[r2SCAN+rVV10] polar orthorhombic (Pca21) ZrO2 with Zn on 3.12% of the cation sites and compensating vacancies on 1.56% of the O sites, clamped to the polar phase's (111) plane at -2% biaxial strain, in its own lowest orientation, one quasi-random Zr31ZnO63 cell: average effective coordination number of Zn = 4.9, mean bond length around Zn = 2.066 Å, average effective coordination number of Zr = 6.7, mean bond length around Zr = 2.130 Å, average effective coordination number of O = 3.4, mean bond length around O = 2.128 Å
[r2SCAN+rVV10] wurtzite ZnO with Sc on 8.33% of the cation sites and compensating vacancies on 4.17% of the cation sites, stress-free, one quasi-random Zn42Sc4O48 cell: average effective coordination number of Zn = 4.0, mean bond length around Zn = 1.967 Å, average effective coordination number of Sc = 4.1, mean bond length around Sc = 2.012 Å, average effective coordination number of O = 3.8, mean bond length around O = 1.970 Å
[r2SCAN+rVV10] w-Zn0.67Mg0.33O with 8.33% Ga and 4.17% compensating vacancies on the cation sublattice, zero pressure, one Zn26Mg16Ga4O48 SQS: average effective coordination number of Zn = 4.0, mean bond length around Zn = 1.967 Å, average effective coordination number of Mg = 4.0, mean bond length around Mg = 1.961 Å, average effective coordination number of Ga = 3.9, mean bond length around Ga = 1.864 Å